DFT results

At the SevenNet-l3i5 (machine-learned potential) level, tetragonal Mn1 Na1 P1 (P4/nmm) shows a V/N of 17 Å3/atom.
According to HSE06@PBE, monoclinic O3 Sn2 Zn1 (C2/m) has a computed smallest direct gap of 2.404 eV.
According to DFT-PBEsol, Fe_Pt (site 1 of 3) in a sheet of ordered PtS₀.₂₅Se₁.₇₅ (1 in 8) (remark: doubtful) has an electron affinity of 5.1 eV.
At the HSE06@PBE level, 2H-Si₀.₅Ge₀.₅ shows a computed smallest direct gap of 1.070 eV.
At the DFT-PBE level, the (010) surface of RbAgHfTe3 (P21/m) (6.3 Å film) shows a computed energy gap of 0.0 eV.
According to DFT-PBE, lacunar spinel GaTa₄Se₈ has a DOS within ~0.4 eV of E_F of 0.403 states/eV per atom.
According to DFT-r2SCAN, orthorhombic ordered Sc₀.₆In₀.₄N (Immm) has a V/N of 12 Å3/atom.
At the DFT-r2SCAN level, the (11-20) surface of RhCo (R-3m) (6.5 Å film) (remark: doubtful: it includes the strain energy of another functional's geometry) shows a specific surface energy of 2.3 J m-2.
According to PET-OMat-S (machine-learned potential), V_Br⁰ in tetragonal Br1 Cl1 Li6 O2 (P4/mmm) (40-atom cell, from the pure elements) has an E_f of 3.9 eV.
According to PET-OMat-S (machine-learned potential), MgAg2 (Fd-3m) has a K_0 of 65 GPa.
According to vdW-DF, a sheet of rhombohedral Bi2Se3 (R-3m) (1 layer) (remark: doubtful: it includes the strain energy of another functional's geometry) has an E_form of -0.3 eV atom⁻¹.
At the DFT-PBE level, Ga_Al⁰ (site 2 of 2) in monoclinic Al1 As3 Ga2 (Pm) (24-atom cell) shows an average nearest-neighbor outward relaxation at the defect site of 0.012 Å and a largest host-atom relaxation distance of 0.013 Å.
At the DFT-PBEsol level, a (110) slab of cubic Ca1 Hf1 Ir1 Zn1 (F4̄3m) (4.7 Å film) shows an E_vac − E_F of 3.1 eV.
According to DFT-PBEsol, Mn_W in orthorhombic ordered W₀.₅Mo₀.₅Si₂ (Imma) (25% Mn) has a cell length a of 4.497 Å, a b-axis lattice constant of 7.769 Å, a unit-cell parameter c of 8.995 Å, an average nearest-neighbor distance at the 10-coordinate dopant site of 2.555 Å and a relative change in mean atomic volume of -1.651 %.
At the GFN1-xTB (tight binding) level, cubic ordered Si₀.₁₂₅Ge₀.₈₇₅ (P4̄3m) shows a computed energy gap of 0.2 eV.
At the DFT-PBE level, K3TaSb2O9 (Cmmm) (remark: doubtful) shows a harmonic average of the effective mass of holes over crystal directions of 1.256 m₀.
At the DFT (LDA) level, Al_Sn (next to 4 Sn) in monoclinic ordered Sn₀.₅Ge₀.₃Si₀.₂ (Cm) (1 in 15) shows a substitution energy of 0.1 eV.
At the PET-MAD-S 1.6 (machine-learned potential) level, antiperovskite Y₃TlC shows a V/N of 24 Å3/atom.
At the DFT-PBE level, Br_Te (site 3 of 3) in trigonal Mo1 Se1 Te3 W1 (P3m1) (1 in 12) (remark: doubtful: it includes the strain energy of another functional's geometry) shows a substitution energy of 0.1 eV.
According to DFT-r2SCAN, a (112̄0) slab of rhombohedral Ge1 Mg1 N2 (R3m) (9.6 Å film) has an ionization potential of 5.0 eV.
At the DFT (LDA) level, Mg_Mn in crednerite CuMnO₂ (1 in 9) (remark: not the ground state; doubtful: it includes the strain energy of another functional's geometry) shows a substitution energy of -3.5 eV.
At the DFT (LDA) level, a sheet of InGaSe2 (P-3m1) (3 layers) (remark: doubtful) shows an ionization potential of 5.7 eV.
According to vdW-DF-C09, C_N (site 4 of 4) in rhombohedral Hf5 N7 Zr2 (R3̄m) (14.3% C) has a DOS within ~0.4 eV of E_F of 0.283 states/eV per atom.
At the SCAN level, the (100) surface of TaNbN2 (Amm2) (7.4 Å film) (remark: doubtful: it includes the strain energy of another functional's geometry) shows a specific surface energy of 3.3 J m-2.